| crystal | space group | system | theory | result |
|---|---|---|---|---|
| YInBi₂ | P4/mmm, No. 123 | (1 1 0) slab, 11.8 Å film | r2SCAN+rVV10 | vacuum work function 3.9 eV |
| CdHg₃Se₂Te₂ | R3m, No. 160 | neutral Hg monovacancy (next to 4 Se), 32-atom cell, from the pure elements | PET-MAD-S 1.6 (machine-learned potential) | formation enthalpy 1.7 eV |